Simulation summary

Formula  Symmetry  Case  Method  Remark  Result
cadmium mercury sulfide Cd3HgS4  R3m  +1% biaxial strain in the (11-20) plane  AM05  -  energy difference ΔE with respect to the unstrained lattice 1.472 meV per atom; mean in-plane stress σ∥ (positive = tensile) 0.949 GPa
LuNb2Al4 intermetallic  I4/mmm  +3% biaxial strain in the (001) plane  PET-MAD-S 1.6 (machine-learned potential)  -  energy difference ΔE with respect to the unstrained lattice 21.21 meV per atom; mean in-plane stress σ∥ (positive = tensile) 5.984 GPa
SnGe3Se2Te2  Pm  +4.5% shear strain between [010] and [001]  rev-vdW-DF2  -  energy difference ΔE with respect to the unstrained lattice 2.115 meV per atom; τ_shear 0.418 GPa
gallium aluminum phosphide GaAl2P3  Cc  -2% uniaxial strain along [100]  LDA  -  energy difference ΔE with respect to the unstrained lattice 3.331 meV per atom; uniaxial stress (+ tensile, − compressive) -2.595 GPa
GaAl4N2P3  I-4m2  -0.5% uniaxial strain along [001]  PBEsol  -  energy difference ΔE with respect to the unstrained lattice 0.089 meV per atom; uniaxial stress (+ tensile, − compressive) -0.357 GPa
magnesium beryllium zinc telluride Mg2BeZn2Te5  I-4m2  -2.4% uniaxial strain along [110]  PBEsol  -  energy difference ΔE with respect to the unstrained lattice 1.882 meV per atom; uniaxial stress (+ tensile, − compressive) -0.794 GPa
Cu4ZnCdAl2Te8  Amm2  -0.5% biaxial strain in the (001) plane  SevenNet-0 (machine-learned potential)  -  energy difference ΔE with respect to the unstrained lattice 0.146 meV per atom; mean in-plane stress σ∥ (positive = tensile) -0.163 GPa
SnGeO4  Cmmm  -2.4% biaxial strain in the (100) plane  rigid-ion Morse (force field)  -  energy difference ΔE with respect to the unstrained lattice 19.54 meV per atom; mean in-plane stress σ∥ (positive = tensile) -12.81 GPa
CoCr2Se4  C2/m  +1.5% biaxial strain in the (001) plane  MACE-MPA-0 (machine-learned potential)  -  energy difference ΔE with respect to the unstrained lattice 2.888 meV per atom; mean in-plane stress σ∥ (positive = tensile) 1.613 GPa
cadmium mercury zinc telluride Cd3Hg2ZnTe6  Cm  +3% biaxial strain in the (001) plane  PET-MAD-S 1.6 (machine-learned potential)  -  energy difference ΔE with respect to the unstrained lattice 12.43 meV per atom; mean in-plane stress σ∥ (positive = tensile) 1.925 GPa
BaEuCu2Se2F2  P4mm  +1% biaxial strain in the (001) plane  PET-OMat-S (machine-learned potential)  -  energy difference ΔE with respect to the unstrained lattice 1.065 meV per atom; mean in-plane stress σ∥ (positive = tensile) 0.826 GPa
MnCo7 intermetallic  Fm-3m  +2% biaxial strain in the (001) plane, other dimensions held  PBEsol  doubtful  energy difference ΔE with respect to the unstrained lattice 11.19 meV per atom